First-principles data

[ωB97M-V//ωB97X-D3(BJ)] gas-phase dissociation V(SiMe3)Cl3⁺ (rearranged) → V(SiMe3)Cl2 + Cl⁺ (remark: not checked against measurements): dissociation energy at 0 K = 10.02 eV
[ωB97M-V//ωB97X-D3(BJ)] gas-phase dissociation NbCl5(OMe2)⁻ → NbCl4(OMe2) + Cl⁻ (remark: not checked against measurements): dissociation energy at 0 K = 2.27 eV
[ωB97M-V//ωB97X-D3(BJ)] gas-phase dissociation BPhCl2⁻ → BPhCl⁻ + Cl (remark: not checked against measurements; a ground state's spin is unsure): dissociation energy at 0 K = 5.16 eV
[ωB97M-V//ωB97X-D3(BJ)] the gas-phase dissociation S(OEt)2⁻ → S(OEt)⁻ + OEt (remark: not checked against measurements; a structure keeps a stray imaginary mode): dissociation energy at 0 K = 1.06 eV
[ωB97M-V//ωB97X-D3(BJ)] gas-phase dissociation Ge(OH)(iPr-amd)⁺ → Ge(iPr-amd)⁺ + OH, iPr-amd: N,N'-diisopropylacetamidinato (remark: not checked against measurements): dissociation energy at 0 K = 2.28 eV
[ωB97M-V//ωB97X-D3(BJ)] gas-phase dissociation Mo(vtms)(CO)5⁺ → Mo(CO)5 + SiMe3(vinyl)⁺, vtms: vinyltrimethylsilane (remark: not checked against measurements; far from the other functionals): dissociation energy at 0 K = 3.05 eV
[ωB97M-V//ωB97X-D3(BJ)] gas-phase dissociation SiH2(NMe2)2⁺ → SiH2(NMe2) + NMe2⁺ (rearranged) (remark: not checked against measurements): dissociation energy at 0 K = 2.06 eV
[ωB97M-V//ωB97X-D3(BJ)] gas-phase dissociation Co(acac)(CO)⁺ → Co(acac) + CO⁺, acac: acetylacetonato (remark: not checked against measurements): dissociation energy at 0 K = 8.88 eV
[ωB97M-V//ωB97X-D3(BJ)] gas-phase dissociation SeH(hmds)⁺ → Se(hmds) + H⁺, hmds: bis(trimethylsilyl)amido (remark: not checked against measurements): dissociation energy at 0 K = 8.89 eV
[ωB97M-V//ωB97X-D3(BJ)] gas-phase dissociation MnCp(CO)2(PF3)⁺ → MnCp(CO)(PF3)⁺ + CO (remark: not checked against measurements; far from the other functionals; the double hybrid and the other functionals disagree; a ground state's spin is unsure): dissociation energy at 0 K = 1.08 eV
[ωB97M-V//ωB97X-D3(BJ)] gas-phase dissociation Pd(NH2)(hfac)⁺ → Pd(hfac)⁺ + NH2, hfac: hexafluoroacetylacetonato (remark: not checked against measurements): dissociation energy at 0 K = 2.42 eV
[ωB97M-V//ωB97X-D3(BJ)] gas-phase dissociation LaH(NEtMe)2⁺ → La(NEtMe)2⁺ (rearranged) + H (remark: not checked against measurements): dissociation energy at 0 K = 0.65 eV
[ωB97M-V//ωB97X-D3(BJ)] gas-phase dissociation SiCl3(hmds)⁻ → SiCl3 + hmds⁻, hmds: bis(trimethylsilyl)amido (remark: not checked against measurements): dissociation energy at 0 K = 2.68 eV
[ωB97M-V//ωB97X-D3(BJ)] gas-phase dissociation ScH(tBu)2⁺ → Sc(tBu)2⁺ (rearranged) + H (remark: not checked against measurements): dissociation energy at 0 K = 1.39 eV
[ωB97M-V//ωB97X-D3(BJ)] gas-phase dissociation SeMe(NHtBu)⁺ → SeMe + NHtBu⁺ (rearranged) (remark: not checked against measurements; the ion is at best metastable): dissociation energy at 0 K = -0.14 eV
[ωB97M-V//ωB97X-D3(BJ)] gas-phase dissociation of loosely bound SnF4(C2H4)⁻ into loosely bound SnF3(C2H4)⁻ + F (remark: not checked against measurements): dissociation energy at 0 K = 2.76 eV
[ωB97M-V//ωB97X-D3(BJ)] gas-phase dissociation SeCl(NEt2)⁻ (in loosely held pieces) → Se(NEt2)⁻ + Cl (remark: not checked against measurements): dissociation energy at 0 K = 2.83 eV
[ωB97M-V//ωB97X-D3(BJ)] gas-phase dissociation S(NEtMe)2⁻ (in loosely held pieces) → S(NEtMe)⁻ + NEtMe (remark: not checked against measurements; the ion is at best metastable): dissociation energy at 0 K = 0.40 eV
[ωB97M-V//ωB97X-D3(BJ)] gas-phase dissociation CoCp(CO)(NMe3)⁺ → CoCp(NMe3) + CO⁺ (remark: not checked against measurements; the double hybrid and the other functionals disagree): dissociation energy at 0 K = 9.59 eV
[ωB97M-V//ωB97X-D3(BJ)] gas-phase reaction SbH2(NiPr2)⁻ → SbH2 + NiPr2⁻ (remark: not checked against measurements; the ion is at best metastable): dissociation energy at 0 K = 0.97 eV
[ωB97M-V//ωB97X-D3(BJ)] gas-phase dissociation Ti(OMe)4(NHMe2)⁻ → Ti(OMe)4⁻ + HNMe2 (remark: not checked against measurements): dissociation energy at 0 K = 0.62 eV
[ωB97M-V//ωB97X-D3(BJ)] gas-phase dissociation Fe(acac)3⁺ → Fe(acac)2⁺ + acac, acac: acetylacetonato (remark: not checked against measurements; a ground state's spin is unsure): dissociation energy at 0 K = 1.22 eV
[ωB97M-V//ωB97X-D3(BJ)] gas-phase dissociation Co(vtms)(CO)(NO)⁻ → Co(vtms)(CO)⁻ + NO, vtms: vinyltrimethylsilane (remark: not checked against measurements; the double hybrid and the other functionals disagree; spin-contaminated; a ground state's spin is unsure): dissociation energy at 0 K = 2.03 eV
[ωB97M-V//ωB97X-D3(BJ)] gas-phase dissociation Hf(OMe)3(OSiMe3)⁺ → Hf(OMe)2(OSiMe3)⁺ (rearranged) + OCH3 (remark: not checked against measurements): dissociation energy at 0 K = 1.87 eV